At the DD-RSH-CAM, as a correction to r²SCAN level, a (116)-oriented surface of indium aluminum phosphide (In2AlP3) in I-4m2 shows an electron affinity χ calculated with DD-RSH-CAM of 3.56 eV and an IP (DD-RSH-CAM, most stable surface) of 5.75 eV.